Calculated properties

Q: What does HSE06 give for a neutral Pt vacancy defect (VPt) (next to 12 Pt) in ScPt<sub>7</sub> [#225] (32-atom cell, Sc-rich) (remark: doubtful: it includes the strain energy of another functional's geometry)?
A: The formation energy E<sub>f</sub> is 1.14 eV.

Task: estimate the r²SCAN result for the (110) Y<sub>2</sub>CuGa surface [#225] (12.3 Å film) (remark: doubtful).
Answer: D(E) averaged from about 0.2 eV below to about 0.2 eV above E<sub>F</sub> 0.533 states/eV per atom

Task: estimate the LDA result for a neutral Ge vacancy (site 1 of 4) in SnGe4S4Se [Cm] (30-atom cell, from the pure elements) (remark: doubtful: it includes the strain energy of another functional's geometry).
Answer: formation energy E<sub>f</sub> 0.51 eV

Task: estimate the mBEEF result for the (010) SrTeF<sub>6</sub> surface [#12] (9.5 Å film) (remark: doubtful: it includes the strain energy of another functional's geometry).
Answer: surface energy γ 0.47 J/m^2

Task: estimate the r²SCAN result for SrLaGa2 [P21/m].
Answer: D(E) averaged from about 0.2 eV below to about 0.2 eV above E<sub>F</sub> 0.579 states/eV per atom

Task: estimate the PBEsol result for HfPdNiAl [#186].
Answer: bulk modulus B 168 GPa

Task: estimate the TM result for a neutral O vacancy defect (VO) in Sr<sub>2</sub>OsO<sub>6</sub> [#147] (27-atom cell).
Answer: calculated maximum gap around the Fermi energy 0.956 eV and calculated occupied-unoccupied gap 0.030 eV

Q: What does LDA give for the (010) surface of Sn2STe [Pmc21] (13.8 Å film) (remark: doubtful: the cells may differ in a second way, such as a distortion that only some of them made, so their differences needn't come from the stated change)?
A: The calculated band gap is 0.46 eV.

Task: estimate the HSE06 result for LaY5Ir2O14 [C2/m] (remark: doubtful).
Answer: calculated band gap 0.97 eV

Task: estimate the r2SCAN+rVV10 result for the (010) Nb<sub>2</sub>WTiO<sub>8</sub> surface [#65] (10.3 Å film).
Answer: D(E) averaged from about 0.2 eV below to about 0.2 eV above E<sub>F</sub> 0.506 states/eV per atom

Q: What does r²SCAN give for Cu at the Zn position (CuZn) (site 2 of 2) in ScZn<sub>2</sub>BiO<sub>6</sub> [#146] (1 in 8) (remark: doubtful: the run may have ended in a false, metastable or unconverged electronic or spin state)?
A: The calculated maximum gap around the Fermi energy is 1.071 eV and the calculated occupied-unoccupied gap is 0.000 eV.

Task: estimate the PBEsol result for the (010) Hf<sub>4</sub>CN surface [#65] (7.5 Å film).
Answer: D(E) averaged from about 0.2 eV below to about 0.2 eV above E<sub>F</sub> 0.817 states/eV per atom

Q: What does r²SCAN give for ordered TaNbSe<sub>1.5</sub>S<sub>1.5</sub> [#6]?
A: The volume per atom is 19.4 Å3/atom.

Task: estimate the r2SCAN+SOC result for a substitutional Hf atom (HfAg) in hcp Ag [#194] (1 in 36).
Answer: D(E) averaged from about 0.4 eV below to about 0.4 eV above E<sub>F</sub> 0.309 states/eV per atom

Task: estimate the HSE06 result for the (001) BaCu<sub>2</sub>HfSe<sub>4</sub> surface [#23] (12.7 Å film).
Answer: ionization potential (IP) 5.76 eV

Q: What does r²SCAN give for the (10-10) CuS<sub>2</sub> surface [#166] (8.4 Å film) (remark: doubtful: the cells may differ in a second way, such as a distortion that only some of them made, so their differences needn't come from the stated change)?
A: The surface energy γ is 0.39 J/m^2.

Q: What does PBEsol give for In at the Au position (InAu) in La<sub>2</sub>AuGe [#123] (1 in 8)?
A: The substitution energy E<sub>sub</sub> is 0.70 eV.

Task: estimate the PBEsol result for Ce<sub>2</sub>CoNiN [#123].
Answer: lattice constant a 4.839 Å, lattice parameter c 3.567 Å, calculated density 8.186 g/cm^3, mean nearest-neighbour (NN) spacing 2.283 Å and mean separation ⟨d⟩ between cerium and its 2 closest neighbors 2.420 Å

Q: What does HSE06 give for the (100) HfNb<sub>2</sub>CN<sub>2</sub> surface [#107] (9.4 Å film)?
A: The calculated band gap is 0.00 eV.

Task: estimate the BEEF-vdW result for a neutral Hf vacancy defect (VHf) (site 3 of 3) in Hf<sub>3</sub>Ti<sub>2</sub>C<sub>2</sub>N<sub>3</sub> [#44] (50-atom cell, from the pure elements) (remark: doubtful: it includes the strain energy of another functional's geometry).
Answer: formation energy E<sub>f</sub> 3.99 eV

Task: estimate the r²SCAN result for Mn substituting for Ni in CoNi2Sn4 [R-3m] (1 in 8) (remark: doubtful).
Answer: D(E) averaged from about 0.4 eV below to about 0.4 eV above E<sub>F</sub> 0.487 states/eV per atom, net magnetic moment of the simulation cell (spin only) 0.017 μB and largest on-site spin moment 3.359 μB

Q: What does BEEF-vdW give for a sheet of SrH2S2 [P-3m1] (2 layers)?
A: The ionization potential (IP) is 5.62 eV.

Task: estimate the MACE-MPA-0 (machine-learned potential) result for Li at the Ni position (LiNi) in CoNiZn<sub>2</sub> [#225] (1 in 8).
Answer: substitution energy E<sub>sub</sub> 0.08 eV

Q: What does PET-MAD-S 1.6 (machine-learned potential) give for Ti<sub>3</sub>AgS<sub>6</sub> [#148]?
A: The volume per atom is 19.6 Å3/atom.